DFT results

PBE0-D3(BJ)//ωB97X-D3(BJ) run on the gas-phase dissociative ionization e⁻ + Mo(CO)4(N2) → Mo(CO)3(N2) + CO⁺ + 2 e⁻ (remark: not checked against measurements) finished: 0 K thermochemical threshold energy = 15.64 eV
r2SCAN-D4//ωB97X-D3(BJ) run on gas-phase dissociative electron attachment e⁻ + BMe2(OEt) → BMe(OEt)⁻ + CH3 (remark: not checked against measurements) finished: 0 K thermochemical threshold energy = 4.05 eV
ωB97M-V//ωB97X-D3(BJ) run on gas-phase reaction e + TaO₂ → TaO + O⁺ + 2e (remark: not checked against measurements) finished: 0 K thermochemical threshold energy = 20.29 eV
ωB97M-V//ωB97X-D3(BJ) run on F⁻ + OsF₂⁺ ion-pair channel of gas-phase OsF₃ under electron impact (remark: not checked against measurements) finished: 0 K thermochemical threshold energy = 10.49 eV
r2SCAN-D4//ωB97X-D3(BJ) run on dissociative electron capture by gaseous HOCH₂CH₂OH to give HOCH₂CH₂O⁻ and atomic hydrogen, parent molecule: ethylene glycol (remark: not checked against measurements) finished: 0 K thermochemical threshold energy = 2.06 eV
B2GP-PLYP-D3(BJ)//ωB97X-D3(BJ) run on gas-phase dissociative ionization e⁻ + InHEt → InEt⁺ + H + 2 e⁻ (remark: not checked against measurements) finished: 0 K thermochemical threshold energy = 8.18 eV
ωB97M-V//ωB97X-D3(BJ) run on gas-phase dissociative ionization e⁻ + CF3C≡CF → CF3⁺ + C2F + 2 e⁻, parent molecule: tetrafluoropropyne finished: 0 K thermochemical threshold energy = 14.28 eV
PBE0-D3(BJ)//ωB97X-D3(BJ) run on the gas-phase dissociative ionization e⁻ + NbBr3 → NbBr2 + Br⁺ + 2 e⁻ (remark: not checked against measurements) finished: 0 K thermochemical threshold energy = 15.42 eV
ωB97M-V//ωB97X-D3(BJ) run on gas-phase dissociative electron attachment e⁻ + MoO2(NEt2) → MoO(NEt2) + O⁻ (remark: not checked against measurements) finished: 0 K thermochemical threshold energy = 5.02 eV
CCSD(T)//ωB97X-D3(BJ) run on electron-attachment-induced cleavage of vapor-phase SOI₂ into neutral SOI and the atomic iodine anion (remark: not checked against measurements) finished: 0 K thermochemical threshold energy = -1.94 eV
ωB97M-V//ωB97X-D3(BJ) run on gas-phase ion-pair formation e⁻ + GeMe(SiH3) → Ge(SiH3)⁺ + CH3⁻ + e⁻ (remark: not checked against measurements) finished: 0 K thermochemical threshold energy = 10.04 eV
B2GP-PLYP-D3(BJ)//ωB97X-D3(BJ) run on electron-attachment-induced cleavage of vapor-phase ZnHI into neutral ZnH and the atomic iodine anion (remark: not checked against measurements) finished: 0 K thermochemical threshold energy = 0.48 eV